Computed values

When the gas-phase reaction Hf(CH3O)3Cp + HOSiH2OSiH2OH → Hf(OSiH2OSiH2OH)(CH3O)2Cp + CH3OH (path: direct proton transfer from the second OH; second reactant: a molecular model of a pair of neighbouring silanols; surface modeled: silica) is calculated with PBE0-D3(BJ)//ωB97X-D3(BJ) (remark: not checked against measurements; the saddle lies below the separated products), the enthalpy barrier at 298 K with respect to the free reactants on the singlet potential energy surface is -55.5 kJ/mol.